DFT results

Compound & Symmetry & System & Functional & Remark & Result \\
\hline
Al$_{9}$Cu$_{2}$Ni$_{2}$Ti$_{2}$ & P3m1 & $\mathrm{Co_{Ni}}$ defect (next to 8 Al and 3 Ti), x_Co = 16.7% & r²SCAN & - & density of states within about 0.4 eV of the Fermi level 0.437 states/eV per atom \\
GaS & P63mc & neutral Ga interstitial, 48-atom cell & PBE+D3(BJ) & - & largest shift of a host atom 0.330 Å \\
cobalt distannide & I4/mcm & neutral $\mathrm{Sn_{i}}$ defect, periodic cell with 24 atoms & r²SCAN & - & density of states within about 0.4 eV of the Fermi level 0.457 states/eV per atom \\
body-centered tetragonal indium metal & - & $\mathrm{Cd_{In}}$ defect, 1 in every 27 substituted & LDA & - & lattice constant a 3.350 Å; lattice constant c 4.355 Å; mean distance from the doped site to its 12 nearest neighbours 3.235 Å; change in volume per atom -0.568 % \\
IrPd$_{3}$ & P-3m1 & (10-10) facet, 7.0 Å thick film & PET-OMat-S (machine-learned potential) & - & surface energy 1.45 J/m² \\
Al$_{11}$Ti$_{3}$W$_{2}$ & P4mm & $\mathrm{Sn_{Al}}$ defect (site 1 of 7), x_Sn = 9.09% & PBEsol & - & lattice constant a 3.882 Å; lattice constant c 16.59 Å; mean distance from the doped site to its 12 nearest neighbours 2.866 Å; change in volume per atom 2.806 % \\
B2 CdSr & - & $\mathrm{Ca_{Sr}}$ defect, 1 in every 16 substituted & PBEsol & - & substitution energy -0.01 eV \\
β-moly disilicide & - & (0001) facet, 6.6 Å thick film & PW91 & - & calculated band gap 0.00 eV \\
Ga5P3As2 & Cm & neutral As vacancy (site 2 of 2), 30-atom cell, from the pure elements & rSCAN & doubtful: it includes the strain energy of another functional's geometry & formation energy 3.26 eV \\
Sb$_{2}$SnTe$_{4}$ & R-3m & nanosheet, 1-layer & rVV10 & - & calculated smallest direct gap 0.819 eV \\
Al$_{2}$CTe & R3m & (11-20) facet, 5.4 Å thick film & PBE+D3(BJ) & - & ionization potential 4.33 eV \\
HfMoN$_{2}$ & P-6m2 & (11-20) facet, 7.3 Å thick film & PBEsol & - & mean distance to the nearest neighbour 2.100 Å; distance between the film's outermost nuclei 6.015 Å; shortest distance between two atoms 1.998 Å \\
Si3C2Ge & P3m1 & Bi substituting for Ge, 1 in 4 & r²SCAN & doubtful: it includes the strain energy of another functional's geometry & substitution energy 2.57 eV \\
ordered NiSi$_{0.25}$Ge$_{0.75}$ & Pm & neutral $\mathrm{V_{Si}}$ defect, periodic cell with 32 atoms & PBEsol & - & mean outward shift of the defect site's first shell of neighbours 0.068 Å; largest shift of a host atom 0.158 Å \\
Cu$_{4}$NaSb$_{2}$ & R-3m & (11-20) facet, 8.6 Å thick film & PET-MAD-S 1.6 (machine-learned potential) & - & surface energy 0.70 J/m² \\
MoSi$_{6}$W$_{2}$ & C2/m & (001) facet, 8.9 Å thick film & WC & - & work function 3.94 eV \\